Calculated properties

r2SCAN+rVV10 gives one Ne atom on suspended 1H-MoS2 monolayer with a closest-spaced top–bottom pair of S vacancies (remark: bonds of the sheet break open) a ZPE correction to the energy of the transition state for passing through, relative to the free gas of 0.039 eV.